## Sc2Ag2Zn15 (space group R-3m)
r2SCAN results
average Bader volume per Sc atom: 12.9 Å^3
average Bader volume per Ag atom: 18.8 Å^3
average Bader volume per Zn atom: 15.1 Å^3

## Ga1 Pt6 Zn1 (space group P4/mmm)
r2SCAN results
atomic volume: 14.8 Å^3/atom